DFT results

r2SCAN meta-GGA run on Y3MnCo8 (space group R-3m, #166), (01-12) facet finished: WF = 3.47 eV
r2SCAN meta-GGA run on Sc2Zr (space group C2/m, #12), (401) facet finished: WF = 3.18 eV
r2SCAN meta-GGA run on Mn3Sn2 (space group Pnma, #62), (101) facet finished: WF = 4.40 eV
r2SCAN meta-GGA run on HfZr (space group P-6m2, #187), (11-22) facet finished: WF = 3.60 eV
r2SCAN meta-GGA run on Y3Ni (space group Pnma, #62), (021) facet finished: WF = 3.22 eV
r2SCAN meta-GGA run on Ce3Cu4Ge4 (space group Immm), (011) surface finished: WF = 3.28 eV
r2SCAN meta-GGA run on Ti2Mo3Si3 (space group I4/m, #87), (211) facet finished: WF = 4.28 eV
r2SCAN meta-GGA run on Mg3AuGa3 (space group C2/m, #12), (110) facet finished: WF = 3.57 eV